{"compound": "(112̄0)-oriented Cd₂SSe surface", "space_group": "P3m1", "system": "4.2 Å thick film", "method": "PET-MAD-S 1.6 (machine-learned potential)", "surface energy [J/m²]": 0.33}
{"compound": "Ti3IrSi4", "space_group": "Pm", "system": "Al substituting for Si (site 1 of 4), 1 in 16", "method": "PET-OMat-S (machine-learned potential)", "substitution energy [eV]": 0.57}
{"compound": "NbTiN2", "space_group": "P3m1", "system": "(11-20) surface, 4.8 Å film", "method": "r2SCAN meta-GGA", "remark": "doubtful: it includes the strain energy of another functional's geometry", "surface energy [J/m²]": 1.37}
{"compound": "Cd5S4Se", "space_group": "R3m", "system": "(11-20) surface, 4.2 Å film", "method": "r2SCAN meta-GGA", "electron affinity [eV]": 3.68}
{"compound": "SnTiBa₂O₆", "space_group": "Fm3̄m", "method": "DFT (PBEsol)", "volume [Å³ per atom]": 13.3}
{"compound": "(112̄0)-oriented In₄AuCo surface", "space_group": "R3̄m", "system": "9.1 Å thick film", "method": "DFT (PBE)", "density of states within about 0.2 eV of the Fermi level [states/eV per atom]": 0.696}
{"compound": "(010)-oriented Ni₂GeSi surface", "space_group": "Pmc2₁", "system": "11.5 Å thick film", "method": "DFT-LDA", "density of states within about 0.2 eV of the Fermi level [states/eV per atom]": 0.511}
{"compound": "BN", "system": "sheet, under +1.6% of biaxial strain in its plane", "method": "DFT-LDA", "ionization potential [eV]": 6.23}
{"compound": "(112̄0)-oriented SnSi₅ surface", "space_group": "P3m1", "system": "4.0 Å film with H-terminated surfaces", "method": "DFT (PBEsol)", "electron affinity [eV]": 3.06}
{"compound": "(112̄0)-oriented CdPb₃Te₄ surface", "space_group": "R3̄m", "system": "4.5 Å thick film", "method": "DFT (PBEsol)", "mean distance to the nearest neighbour [Å]": 2.939, "distance between the film's outermost nuclei [Å]": 2.608, "shortest distance between two atoms [Å]": 2.860}
{"compound": "Pt₃Co₂Ru₂Ge₂Si₂", "space_group": "P3m1", "method": "MACE-MPA-0 (machine-learned potential)", "formation energy [eV per atom]": -0.22}
{"compound": "TlBS3", "space_group": "P21/c", "system": "(010) surface, 11.8 Å film", "method": "DFT (PBEsol)", "computed smallest direct gap [eV]": 1.992}